| Formula | System | Theory | Remark | Vertical photoionization energy (electron release from charge 0) [eV] |
|---|---|---|---|---|
| monoclinic HfO<sub>2</sub> | Li<sub>i</sub> defect, net spin 0 μB at charge +1 and 1 μB at charge 0 | DD-r2SCAN | one charge is never the lowest (negative U); such values missed their lab check | 1.73 |